Calculated properties

monoclinic Cd₂Sn₂SbP₃ [#5], In substituting for Cd; HSE; transition level above valence band (+1/0) 0.80 eV; transition level below conduction band (+1/0) 0.00 eV
orthorhombic LiCl·H₂O [#63], H monovacancy; r2SCAN with HSE06 band edges; transition level above valence band (+1/0) 1.69 eV; transition level below conduction band (+1/0) 5.25 eV; transition level above valence band (0/-1) 1.80 eV; transition level below conduction band (0/-1) 5.14 eV
PrInO3 [Pnma], Fe on In's site; HSE (remark: 4f levels left out); transition level above valence band (+2/+1) 0.34 eV; transition level below conduction band (+2/+1) 3.87 eV; transition level above valence band (+1/0) 0.66 eV; transition level below conduction band (+1/0) 3.55 eV; transition level above valence band (0/-1) 2.96 eV; transition level below conduction band (0/-1) 1.25 eV
tetragonal ZnCN₂ [#122], Si substituting for N; HSE (remark: further charges may be stable); transition level above valence band (+3/+1) 1.62 eV; transition level below conduction band (+3/+1) 3.30 eV; transition level above valence band (+1/0) 2.27 eV; transition level below conduction band (+1/0) 2.65 eV; transition level above valence band (0/-1) 2.85 eV; transition level below conduction band (0/-1) 2.07 eV